Compound; System; Theory; Remark; R(Ni-N) in the transition-state geometry, longer of the two bonds broken [Å]; Lower bound on the imaginary frequency of the transition state [1/cm]
hydroxylated (101) surface of α-cristobalite SiO2, 4.9 OH nm⁻², all single silanols; "reaction O-Ni(iPr-amd)* + H2O + H2O → O-Ni(OH)* + HiPr-amd + H2O (co-reactant's ligand exchange; following O-H* + Ni(iPr-amd)2 → O-Ni(iPr-amd)* + HiPr-amd; the grafted Ni is bonded to one O and one OH of the surface; iPr-amd = N,N'-diisopropylacetamidinato), 1.63 nm² surface cell"; r2SCAN+rVV10; "the reference surface isn't in its lowest form; the reference surface relaxed to a lower form"; 2.11; 1040